Simulation summary

With HSE06-D3(BJ)//r2SCAN+rVV10 with a ωB97M-V cluster correction, we obtain for the reaction Si-H* + AlMe3 → Si-AlMe2* + CH4 (ligand exchange on a hydrogen-ended surface) on Si(111), with one H on each top Si atom (1.15 nm² cell) (remark: not checked against measurements) an activation barrier (from the adsorbed state) of 1.34 eV, a transition-state energy (relative to the separated reactants) of 0.85 eV, a reverse barrier (from the adsorbed products) of 1.70 eV and an overall barrier (largest rise from any state to a later one, desorption included) of 1.34 eV. Calculations on adsorbed PF$_{3}$ on Ru(0001) with optB88-vdW//rev-vdW-DF2 (remark: the same calculation in rev-vdW-DF2 missed its lab check) yield an adsorption energy (negative if bound) of -1.80 eV and a formation energy (against HF(g), PH3(g) and H2(g)) of -3.34 eV. Calculations on the reaction AlH2(acac)* → AlH(acac)* + H* on Al-terminated RuAl(100) (acac: acetylacetonate) with RPBE//rev-vdW-DF2 (remark: this method puts whole depositions too far uphill) yield a reaction energy (each species adsorbed separately) of 0.21 eV. With r2SCAN, we obtain for non-defect O atom near the interface of a-In$_{3}$GaZn$_{2}$O$_{8}$ with an a-HfO$_{2}$ overlayer (0.4 Å into the amorphous HfO2 from interface 1, total charge +1, reaction: O-H → H on another O, sought towards the channel's middle) (remark: one path at one site in one model; the start is hardly a minimum; not checked against measurements) a forward barrier of 0.01 eV and a reaction energy (final less initial state) of -0.34 eV. With rev-vdW-DF2, we obtain for BuOH adsorbed on Mo(110), with half a layer of O in threefold hollows (2×1) (molecularly adsorbed at 0.89 per nm²) a shortest bond from adsorbate O to surface Mo of 2.37 Å. Calculations on a two-atom system of uncharged O and Nb in free space (spin-polarized (unrestricted), lowest state found) with scalar-relativistic r2SCAN yield a net number of unpaired spins (0.15 Å apart) of 1, a net number of unpaired spins (0.2 Å apart) of 1, a net number of unpaired spins (0.25 Å apart) of 1, a net number of unpaired spins (0.3 Å apart) of 1, a net number of unpaired spins (0.35 Å apart) of 1 and a net number of unpaired spins (0.4 Å apart) of 1. With ωB97M-V//ωB97X-D3(BJ), we obtain for gas-phase elimination of an atomic fluorine anion from HfF$_{3}$(OH)⁻ to leave HfF$_{2}$(OH) (remark: not checked against measurements) a dissociation energy at 0 K of 3.62 eV. Calculations on the Rh(CO)$_{2}$⁻ + Br dissociation channel of electron attachment to an isolated RhBr(CO)$_{2}$ molecule with CCSD(T)//ωB97X-D3(BJ) (remark: not checked against measurements) yield a thermochemical threshold energy at 0 K of 1.02 eV. Calculations on the gas-phase dissociation SiMeEt → SiMe + C2H5 with PBE0-D3(BJ)//ωB97X-D3(BJ) (remark: not checked against measurements) yield a bond dissociation energy at 0 K of 2.86 eV. Calculations on Nb5Pd4As4 (I4/m) (r2SCAN structure) with PBEsol yield a product ρλ of resistivity and mean free path (constant mean free path, along a) of 27.7 ×10⁻¹⁶ Ω m², a product ρλ of resistivity and mean free path (constant mean free path, along c) of 21.3 ×10⁻¹⁶ Ω m² and a product ρλ of resistivity and mean free path (constant mean free path, from the conductivity's mean over directions) of 25.2 ×10⁻¹⁶ Ω m². With r2SCAN, we obtain for interstitial H in amorphous In-Ga-Zn oxide (In:Ga:Zn = 5:1:3) (charge 0, with H bonded to Zn at 1.79 Å, In at 1.96 Å, and 2.33 Å from the nearest O) (remark: a learned potential made the glass) a Bader charge of H of -0.18 e. With HSE06, we obtain for a Fe$_\text{Si}$ center in GeSi$_{3}$ (P-4m2) (at the 2g position of the ordered alloy, a site surrounded by 2 Si and 2 Ge atoms at 2.38 Å on average) (remark: this method missed its lab check on levels) a zero phonon line (electron capture at charge 0) of 0.57 eV, a relaxation energy (electron capture at charge 0) of 0.09 eV, a mean phonon energy (electron capture at charge 0) of 38 meV, a lower bound on the Huang Rhys factor (electron capture at charge 0) of 2.5, a classical barrier to nonradiative capture (electron capture at charge 0) of 0.62 eV and an emission peak if radiative (electron capture at charge 0) of 0.48 eV.